Simulation summary

ZnSnP<sub>2</sub>(101)/CuInSe<sub>2</sub>(101) junction, coincidence cell 2 by r²SCAN+rVV10 with HSE06 band edges (remark: this method missed its lab check) → valence offset (film less substrate) 0.28 eV, conduction offset (film less substrate) 1.26 eV
AgInSe<sub>2</sub>(110)/InP(110) junction by r²SCAN+rVV10 with dielectric-dependent hybrid r²SCAN band edges (remark: not checked against measurements) → valence offset (film less substrate) -0.07 eV, conduction offset (film less substrate) -0.56 eV
Pnma BiF3(101) on P63/mmc MnTe(0001) by r²SCAN+rVV10 with HSE06 band edges → valence offset (film less substrate) -4.46 eV
t-ZrO<sub>2</sub>(001)/CaO<sub>2</sub>(001) junction by r²SCAN+rVV10 with HSE06 band edges → valence offset (film less substrate) -1.60 eV, conduction offset (film less substrate) -1.02 eV
TiP<sub>2</sub>S<sub>6</sub>(100)/Ta<sub>3</sub>N<sub>5</sub>(110) junction by r²SCAN+rVV10 with HSE06 band edges → valence offset (film less substrate) -1.12 eV, conduction offset (film less substrate) -1.03 eV
Fddd RuGa2(111) on Ia-3 La2O3(110) by r²SCAN+rVV10 with HSE06 band edges → valence offset (film less substrate) 3.94 eV, conduction offset (film less substrate) -0.38 eV
LaBr<sub>3</sub>(10-10)/cubic BN(111)B junction by r²SCAN+rVV10 with HSE06 band edges → valence offset (film less substrate) -2.23 eV, conduction offset (film less substrate) -3.62 eV
CuAlTe<sub>2</sub>(110)/InP(110) junction by DFT-HSE06 → valence offset (film less substrate) 0.52 eV
BP(110)/Cu<sub>2</sub>SiSe<sub>3</sub>(010) junction by r²SCAN+rVV10 with HSE06 band edges → valence offset (film less substrate) 0.15 eV, conduction offset (film less substrate) 0.69 eV
ZnGeO<sub>3</sub>(0001)/cubic CdS(111)A junction by r²SCAN+rVV10 with HSE06 band edges → valence offset (film less substrate) -1.29 eV, conduction offset (film less substrate) 1.06 eV
Ba<sub>2</sub>ZnN<sub>2</sub>(001)/KF(100) junction by r²SCAN+rVV10 with HSE06 band edges → valence offset (film less substrate) 6.75 eV, conduction offset (film less substrate) -0.47 eV
Cs<sub>2</sub>TeCl<sub>6</sub>(110)/Sc<sub>2</sub>Se<sub>3</sub>(001) junction by r²SCAN+rVV10 with HSE06 band edges → valence offset (film less substrate) -2.44 eV, conduction offset (film less substrate) -0.50 eV